Computed values

| crystal | space group | method | remark | net spin moment [Bohr magnetons per atom] | measured |
|---|---|---|---|---|---|
| Sr₅Ag₂O₈ | I4/mmm | DFT (r2SCAN) | - | 0.0 | - |
| Gd3Ag4Cd2 | Amm2 | DFT (r2SCAN) | the magnetic order is undecided | 0.0 | - |
| SrPaCl₆ | R-3 | r2SCAN+rVV10 | the magnetic order is undecided | 0.1 | - |
| Ca₃AsN | Pnma | DFT (r2SCAN) | - | 0.0 | - |
| CsPt₂S₃ | R-3m | DFT (r2SCAN) | - | 0.0 | - |
| α-AgGaO2 | R-3m | DFT (r2SCAN) | - | 0.0 | - |
| Hf₂TaGe₂ | P4/mbm | DFT (r2SCAN) | - | 0.0 | - |
| KMgAs | P4/nmm | r2SCAN+rVV10 | - | 0.0 | - |
| RuSi₄P₄ | P1 | DFT (r2SCAN) | - | 0.0 | - |
| YNbGe | P4/nmm | DFT (r2SCAN) | - | 0.2 | - |
| HfTi₂MnCo₈ | R3m | DFT (r2SCAN) | - | 1.1 | - |
| Sc₂FeRu₂Rh₃B₂ | Pbam | DFT (r2SCAN) | - | 0.0 | Sc2FeRu2Rh3B2 (phase not stated): saturation moment per atom = 0.3 μB (4 K, at 2 T) |
| cubic double perovskite Ba₂CaMoO₆ | - | DFT (r2SCAN) | - | 0.0 | - |
| PtTe5 | P2/m | DFT (r2SCAN) | - | 0.0 | - |
| La₂SnTe | C2/c | DFT (r2SCAN) | - | 0.0 | - |
| LiLaAlGe₂ | I-4m2 | DFT (r2SCAN) | - | 0.0 | - |